| Crystal | Symmetry | System | Functional | Remark | ²⁹Si isotropic hyperfine coupling constant [MHz] | b(²⁹Si) (A∥ = a + 2b) [MHz] |
|---|---|---|---|---|---|---|
| 3C-SiC | F-43m | interstitial Si, 3C polytype, charge +3, spin 1/2, about C3v symmetry, nucleus: Si with 4 C at 1.81 to 2.00 Å and 1 Si at 2.38 Å, 2.38 Å from the atom with the most spin, mean of 3 alike | DD-PBE0 on HSE06 geometries | the cell is far too small for this state; the isotropic part lacks core polarization | -1.33 | -0.42 |
| diamond cubic elemental silicon | - | (Te_Si–Se_Si) defect complex, charge +1, spin 1/2, about C3v symmetry, nucleus: Si with 4 Si at 2.35 to 2.36 Å, 3.68 Å from the atom with the most spin, mean of 6 alike | r2SCAN on HSE06 geometries | probably depends on the cell's size; sensitive to the k-mesh; the isotropic part lacks core polarization | -14.4 | -0.71 |